Simulation summary

We ran DFT-HSE06 on AsSe4Tl3Zn (P1) (+0.5% isotropic strain within the (001) plane) and found that its longest center-to-vertex distance in the Tl coordination polyhedron is 2.719 Å and its out-of-plane strain ε⊥ for the (001) orientation is -0.320 %.
We ran revTPSS on Ni3O7Zn (R-3) (+2% isotropic strain within the (0001) plane) and found that its calculated min. direct gap is 1.067 eV.
When CuF4Pt (Immm) (+1.5% uniaxial strain parallel to [100]) is calculated with PET-OMat-S (machine-learned potential), the elastic strain energy is 0.419 meV/atom and the uniaxial stress (tension positive) is 0.652 GPa.
We ran DFT-PBEsol on ClInSc2Se4 (C2/m) and found that its lowest optical phonon frequency at Γ (imaginary shown as negative) is -64.81 1/cm.